AgBrCl (P21/m) | r2SCAN+D3(BJ) | V/N 26 Å³ per atom
Sr2Zn3O5 (Immm) | HISS | conduction-band effective mass 0.39 m_0
TiSb2Rh9 (P-3m1) | DFT-PBEsol | softest optical mode frequency at q = 0 (negative if unstable) 83.48 cm-1
SmLa2O4Br (P4/mmm) | HISS | net magnetic moment μ 0.6 Bohr magnetons per atom
PbSiO4 (P2/c) | BEEF-vdW | heat of formation -1.7 eV per atom
YGaAs2 (P-4m2) | AM05 | V/N 28 Å³ per atom
Cd2AuAg (Fm-3m) | DFT-HSE06 | calculated band gap Eg 0.0 eV
CuScGeS4 (I-4) | DFT (LDA) | heat of formation -0.9 eV per atom